First-principles data

DFT-LDA gives Cd2Zn2TeSe3 (R3m) (remark: doubtful: the cell and its end members may not have kept one structure) a mixing energy relative to CdZnTe2 and CdZnSe2 in the R3m structure of 32.51 meV per atom.